Calculated properties

Calculations on a Nb-for-Co substitution in L12 VCo3 (dopant: Nb, 4.17%) with DFT (r2SCAN) yield an electronic density of states near the Fermi level (within about 0.4 eV) of 0.879 states/eV per atom.
Calculations on a Ga-for-Zn substitution (next to 4 Al, 4 Ta and 4 Zn) in Ta2Zn3Al3 (space group Pmmm, orthorhombic) (substitution level 1/12) with rev-vdW-DF2 yield an electronic density of states near the Fermi level (within about 0.4 eV) of 0.368 states/eV per atom.
Calculations on Sc3SeS2 (space group C2/m, monoclinic) with MS0 yield an electronic density of states near the Fermi level (within about 0.4 eV) of 0.524 states/eV per atom.
With MS-B86bl, we obtain for a neutral missing Pd atom in Ba2PdSn3 (space group Fmmm, orthorhombic) (24-atom simulation cell) an electronic density of states near the Fermi level (within about 0.4 eV) of 0.570 states/eV per atom.
Calculations on a Cr-for-Mn substitution in HfMnPd6 (space group P63/mmc, hexagonal) (dopant: Cr, 25%) with AM05 yield an electronic density of states near the Fermi level (within about 0.4 eV) of 0.718 states/eV per atom, an electron spin polarization in an energy window around EF of 21.75 %, a total magnetization of the cell of 13.98 μ_B and a highest spin magnetic moment among all atomic sites of 3.748 μ_B.
With DFT (r2SCAN), we obtain for a neutral Co vacancy (11-fold site) in Ti3Co2Pd2As4 (space group Pm) (33-atom cell) an electronic density of states near the Fermi level (within about 0.4 eV) of 0.557 states/eV per atom.
With DFT (r2SCAN), we obtain for NbIrZn (space group P-62m, hexagonal) an electronic density of states near the Fermi level (within about 0.4 eV) of 0.692 states/eV per atom.
Calculations on the neutral Ge self-interstitial in Sn7Ge4Si (space group P3m1, trigonal) (36-atom simulation cell) with HSE03 yield an electronic density of states near the Fermi level (within about 0.4 eV) of 0.181 states/eV per atom.
With hybrid DFT (HSE06), we obtain for ordered Ba1.5Sr0.5LaO3 (space group C2, monoclinic) an electronic density of states near the Fermi level (within about 0.4 eV) of 0.221 states/eV per atom.
With SOGGA, we obtain for an Al-for-Zn substitution in Hf2PdZnGe2 (space group Pmc21, orthorhombic) (substitution level 1/4) an electronic density of states near the Fermi level (within about 0.4 eV) of 0.509 states/eV per atom.
Calculations on ZrCrGe (space group P31m, trigonal) with DFT (r2SCAN) yield an electronic density of states near the Fermi level (within about 0.4 eV) of 0.543 states/eV per atom, an electron spin polarization in an energy window around EF of -15.91 % and a highest spin magnetic moment among all atomic sites of 2.671 μ_B.
With HSE12s, we obtain for a C-for-N substitution (site 7 of 8) in Zn3Al2Si3N8 (space group Pm, monoclinic) (dopant: C, 6.25%) an electronic density of states near the Fermi level (within about 0.4 eV) of 0.067 states/eV per atom.
With vdW-DF-cx, we obtain for a Zr-for-Ta substitution (site 5 of 5) in Ta5C2N3 (space group Cm, monoclinic) (substitution level 1/15) an electronic density of states near the Fermi level (within about 0.4 eV) of 0.475 states/eV per atom.
With DFT-PBEsol, we obtain for a Hg-for-Zn substitution (next to 8 Pt and 4 Zn) in Pt5Zn3 (space group Cmmm, orthorhombic) (dopant: Hg, 16.7%) an electronic density of states near the Fermi level (within about 0.4 eV) of 0.545 states/eV per atom.
With hybrid DFT (HSE06), we obtain for TiRuSi (space group Pnma, orthorhombic) an electronic density of states near the Fermi level (within about 0.4 eV) of 0.190 states/eV per atom.
With DFT (r2SCAN), we obtain for a Ta-for-Ti substitution in TiCu2 (space group Fd-3m, cubic) (substitution level 1/8) an electronic density of states near the Fermi level (within about 0.4 eV) of 0.782 states/eV per atom, an electron spin polarization in an energy window around EF of 16.79 % and a highest spin magnetic moment among all atomic sites of 1.425 μ_B.
With r2SCAN+SOC, we obtain for a Mn-for-Ta substitution in Ta2WGe3Si3 (space group C2, monoclinic) (substitution level 1/6) an electronic density of states near the Fermi level (within about 0.4 eV) of 0.289 states/eV per atom.
With HSE12s, we obtain for FeCo7Ni2 (space group P3m1, trigonal) (remark: doubtful: the cell isn't fully relaxed) an electronic density of states near the Fermi level (within about 0.4 eV) of 0.333 states/eV per atom, an electron spin polarization in an energy window around EF of -34.17 % and a highest spin magnetic moment among all atomic sites of 3.432 μ_B.
Calculations on a neutral missing Se atom in ThSiSe (space group I4/mmm, tetragonal) (30-atom simulation cell) with hybrid DFT (HSE06) yield an electronic density of states near the Fermi level (within about 0.4 eV) of 0.215 states/eV per atom.
Calculations on a neutral missing Al atom (site 2 of 6) in Ti4NiAgAl6 (space group Imm2, orthorhombic) (24-atom simulation cell) with DFT (r2SCAN) (remark: doubtful) yield an electronic density of states near the Fermi level (within about 0.4 eV) of 0.596 states/eV per atom and a total magnetization of the cell of 4.513 μ_B.
Calculations on a neutral Rh vacancy (12-fold site) in BaRh6Ge4 (space group P-6m2) (33-atom cell) with DFT (r2SCAN) yield an electronic density of states near the Fermi level (within about 0.4 eV) of 0.388 states/eV per atom.
With r2SCAN+rVV10, we obtain for Li substituting for Al in MoSi2-type Au2Al (space group I4/mmm) (1 in 9) an electronic density of states near the Fermi level (within about 0.4 eV) of 0.225 states/eV per atom.
With hybrid DFT (HSE06), we obtain for Cu substituting for Zn in La6CoZn2 (space group P-62m) (1 in 6) an electronic density of states near the Fermi level (within about 0.4 eV) of 0.965 states/eV per atom.
Calculations on a B-for-C substitution in NbCrGaC (space group P63mc, hexagonal) (substitution level 1/8) with TM (remark: doubtful: the cell isn't fully relaxed) yield an electronic density of states near the Fermi level (within about 0.4 eV) of 0.646 states/eV per atom.
Calculations on SrIn8 (space group I4/mmm, tetragonal) with hybrid DFT (HSE06) yield an electronic density of states near the Fermi level (within about 0.4 eV) of 0.392 states/eV per atom.
Calculations on MnCo2Ge (space group Fm-3m) with hybrid DFT (HSE06) yield an electronic density of states near the Fermi level (within about 0.4 eV) of 0.371 states/eV per atom, an electron spin polarization in an energy window around EF of -8.42 % and a highest spin magnetic moment among all atomic sites of 3.569 μ_B. In the lab, MnCo2Ge (Fm-3m) shows an ordered moment of 3.6 μB (L21, for Mn).
With hybrid DFT (HSE06), we obtain for MnPt4Co2Ni2 (space group Immm) an electronic density of states near the Fermi level (within about 0.4 eV) of 0.368 states/eV per atom, an electron spin polarization in an energy window around EF of -12.61 % and a highest spin magnetic moment among all atomic sites of 4.194 μ_B.
With DFT-PBEsol, we obtain for a Se-for-S substitution in La8P3NS3 (space group R-3m, rhombohedral) (substitution level 1/6) an electronic density of states near the Fermi level (within about 0.4 eV) of 0.614 states/eV per atom.
Calculations on the neutral O interstitial in VW2TaS8 (space group P3m1, trigonal) (36-atom simulation cell) with rVV10 yield an electronic density of states near the Fermi level (within about 0.4 eV) of 0.313 states/eV per atom, an electron spin polarization in an energy window around EF of -15.62 %, a total magnetization of the cell of 2.962 μ_B and a highest spin magnetic moment among all atomic sites of 0.808 μ_B.
Calculations on an In-for-Au substitution (site 1 of 3) in BaAu3Ge (space group P4/nmm, tetragonal) (dopant: In, 8.33%) with DFT-PBEsol yield an electronic density of states near the Fermi level (within about 0.4 eV) of 0.407 states/eV per atom.
With r2SCAN+rVV10, we obtain for a neutral missing Nb atom (site 4 of 5) in Nb14WFe (space group P4/mmm, tetragonal) (32-atom simulation cell) an electronic density of states near the Fermi level (within about 0.4 eV) of 1.049 states/eV per atom, an electron spin polarization in an energy window around EF of -5.73 % and a highest spin magnetic moment among all atomic sites of 2.494 μ_B.
With HISS, we obtain for a neutral missing C atom (site 1 of 3) in ordered Ta0.2Nb0.8C (space group R-3m, rhombohedral) (40-atom simulation cell) an electronic density of states near the Fermi level (within about 0.4 eV) of 0.295 states/eV per atom.